DFT results

| Formula | Theory | Interface energy per unit area [J m-2] |
|---|---|---|
| AuGa2 contact on BeTe(001) | DFT (r2SCAN) | 0.51 |
| Cr3Si contact on AlGaAs2(001) | DFT (r2SCAN) | 2.26 |
| YC2 contact on diamond(110) | DFT (r2SCAN) | 3.72 |
| PtPb4 on BeTe(110) | DFT (r2SCAN) | 0.54 |
| V3Si contact on Si(100), with Au segregation | DFT (r2SCAN) | 1.06 |
| Nb3Au contact on Ga2AsP(001) | DFT (r2SCAN) | 0.55 |
| Ni2B contact on In2AsP(001) | DFT (r2SCAN) | 0.99 |
| Gd contact on ZnTe(110) | DFT (r2SCAN) | -2.41 |
| Rh2Sn contact on InGaP2(001) | DFT (r2SCAN) | 0.24 |
| PdSi contact on Si(100), with Ag segregation | DFT (r2SCAN) | 1.09 |
| Zr2Pd contact on BP(001) | DFT (r2SCAN) | 0.07 |
| Pd2Ga contact on Si(100) | DFT (r2SCAN) | 0.48 |
| Ta3Au contact on GaAs(110) | DFT (r2SCAN) | 0.98 |
| YSb on ZnSe(001) | DFT (r2SCAN) | -0.33 |
| VH2 on InGaP2(001) | DFT (r2SCAN) | 0.77 |
| Sn on BeTe(110) | DFT (r2SCAN) | 0.60 |
| Ti3Au contact on InAlAs2(110) | DFT (r2SCAN) | 0.35 |
| Pd2Si contact on 3C-SiC(110) | DFT (r2SCAN) | 2.22 |
| ErPt2 contact on H-terminated diamond(111) | DFT (r2SCAN) | 0.26 |
| Gd3Si5 contact on Si(111), with As segregation | DFT (r2SCAN) | 0.15 |
| Ru2Si contact on diamond(110) | DFT (r2SCAN) | 3.88 |
| MoSi2 on BP(001) | DFT (r2SCAN) | 1.64 |
| MoB on β-Ga2O3(100) | DFT (r2SCAN) | 2.50 |
| AuAl2 on AlAs(001) | DFT (r2SCAN) | 1.13 |
| RhSn contact on GaAs(110) | DFT (r2SCAN) | 0.93 |
| NiSi contact on InGaP2(110) | DFT (r2SCAN) | 1.13 |
| La on SiGe(110) | DFT (r2SCAN) | -2.75 |
| Y3Si5 on BAs(001) | DFT (r2SCAN) | 0.14 |
| ZrIr3 contact on Ga2AsP(001) | DFT (r2SCAN) | 0.23 |
| VIr3 contact on 4H-SiC(0001) | DFT (r2SCAN) | 1.23 |
| AuPb2 contact on AlN(000-1) | DFT (r2SCAN) | 2.04 |
| ZrNi2Si2 on β-Ga2O3(100) | DFT (r2SCAN) | -0.03 |